First-principles data

With r2SCAN, we obtain for BaLiN (P4_2/mmc, #131) a formation energy of -0.5 eV per atom.

With PBEsol, we obtain for In2Ga5As6Sb (R3m) a formation energy of -0.2 eV per atom.

Calculations on ordered Hf0.5Zr0.5PdCuAl (P-4m2, #115) with TM (remark: doubtful: it includes the strain energy of another functional's geometry) yield a formation energy of -0.6 eV per atom.

With HSE06, we obtain for Tl3TaS4 (I-43m) a formation energy of -0.7 eV per atom.